First-principles data

According to PBEsol ΔSCF on r2SCAN+rVV10 geometries, an F atom (bonded to W, and to Hf of the surface) of intact adsorbed WF6 on fluorinated monoclinic HfO2(-111), with 18.3 F per nm² (coverage 0.76 per nm²) (remark: not checked against measurements; the surface is metastable, as it has a lower form; a bond of the surface opens) has a chemical shift ΔEb of the fluorine 1s binding energy relative to fluorine bonded to tungsten in WF6 vapour of -0.08 eV.

At the RPBE ΔSCF on r2SCAN+rVV10 geometries level, an F atom (bonded to 3 Rh of the surface; one of 2 alike) of reacted ClF3 (split into Cl (on Rh) and 3 × F (on Rh)) on uncovered (111) face of rhodium (coverage 1.01 per nm²) (remark: not checked against measurements; other products may be lower) shows a ΔEB(F 1s) + Φ(adsorbate-free surface), relative to the average over 3 F bonded to Cl in gaseous ClF3 of -5.36 eV.